First-principles data

## cubic hafnium phosphide Hf3P4 (space group I-43d, No. 220)
HISS+SOC results
calculated energy gap: 0.00 eV

## hexagonal cesium scandium sulfide CsScS2 (space group P63/mmc, No. 194), ε_[1-100] = -1.5%, uniaxial
HISS results
calculated energy gap: 3.02 eV

## trigonal scandium indium nitride Sc2InN3 (space group P-3m1, No. 164), uniaxial ε_[0001] = +1%, ε_⊥ = 0
GW (G₀W₀@r2SCAN) results
calculated energy gap: 2.03 eV

## Ru2Cu2Zn3Cd (space group Fmmm)
r2SCAN+SOC results
calculated energy gap: 0.00 eV

## orthorhombic strontium calcium palladium oxide SrCaPd2O6 (space group Amm2, No. 38)
HSE06 hybrid DFT results
calculated energy gap: 2.35 eV

## cubic TiNH (space group F-43m, No. 216), +4.5% shear deformation between [001] and [110]
HSE06 hybrid DFT results
calculated energy gap: 1.28 eV

## Cd3PbS4 (space group Pm-3m)
HSE06 hybrid DFT results
calculated energy gap: 0.00 eV

## monoclinic Fe-Pt-Ni compound FePtNi10 (space group C2/m, No. 12), ε_[010] = -0.8%, uniaxial
HSE06 hybrid DFT results
calculated energy gap: 0.00 eV

## monoclinic Hg3NBr3 (space group Pm, No. 6)
HSE06 hybrid DFT results
calculated energy gap: 1.24 eV

## orthorhombic BiSbS3 (space group Pmn21, No. 31)
vdW-DF3-opt2 results
calculated energy gap: 1.11 eV

## BiSeO (space group I4/mmm), at 6 GPa
HSE06 hybrid DFT results
calculated energy gap: 1.00 eV

## Ta2O5 (space group C2/m)
B1WC results
remark: doubtful: a label or description may not fit the structure that was computed
calculated energy gap: 4.52 eV
observed: Ta2O5 (phase not stated): band gap = 4.0 eV

## hexagonal Zr-Pd-Ga compound ZrPd2Ga (space group P63/mmc, No. 194)
DFT (PBEsol) results
calculated energy gap: 0.00 eV

## cubic La-Tl compound La7Tl (space group Fm-3m, No. 225)
WC results
calculated energy gap: 0.00 eV

## BSF (space group P3m1), on the lattice of BSeF
DD-PBE0 results
calculated energy gap: 5.67 eV

## rhombohedral Ta-Co-Al compound Ta2CoAl3 (space group R-3m, No. 166), at 2.5 gigapascals
HSE06 hybrid DFT results
calculated energy gap: 0.00 eV

## tetragonal Al3BN2P2 (space group P-4m2, No. 115)
r2SCAN-L results
calculated energy gap: 0.73 eV

## orthorhombic tungsten niobium telluride WNbTe4 (space group Amm2, No. 38)
N12 results
calculated energy gap: 0.00 eV

## orthorhombic tantalum boride Ta3B4 (space group Immm, No. 71)
HSE12 results
calculated energy gap: 0.00 eV

## monoclinic ZrSHBr (space group Cm, No. 8)
HSE06+D3 results
calculated energy gap: 2.89 eV

## orthorhombic Sr2Mg2SiGe (space group Pmc21, No. 26)
HSE06 hybrid DFT results
calculated energy gap: 0.36 eV

## triclinic Mg4Hg2Te3S3 (space group P1, No. 1)
DFT (PBEsol) results
calculated energy gap: 1.04 eV

## triclinic Au4SnGe3As4 (space group P1, No. 1)
r2SCAN meta-GGA results
calculated energy gap: 0.18 eV

## tetragonal Fr2MoOBr5 (space group I4mm, No. 107), same cell size and shape as Fr2MoOCl5
HSE06 hybrid DFT results
calculated energy gap: 2.33 eV